Simulation summary

At the r²SCAN+rVV10 level, GeSb2Se7 (P1) shows a volume of 27.6 Å³/atom.

At the r²SCAN+rVV10 level, monoclinic InNi2Sb3 (Pm) shows a volume of 22.5 Å³/atom.

According to r²SCAN+rVV10, triclinic AlLa2Se5 (P1) has a volume of 26.3 Å³/atom.

According to r2SCAN, monoclinic Y2C3Se (C2/m) has a volume of 18.1 Å³/atom.

At the r²SCAN+rVV10 level, monoclinic TaSnCu2Te5 (P2/c) shows a volume of 28.7 Å³/atom.

At the r²SCAN+rVV10 level, monoclinic CrZn2S4 (C2/m) shows a volume of 20.4 Å³/atom.

According to r2SCAN, SrAlSbO4 (P21/c) has a volume of 14.9 Å³/atom.

At the r2SCAN level, Zr2TiO6 (I41/amd) shows a volume of 13.4 Å³/atom.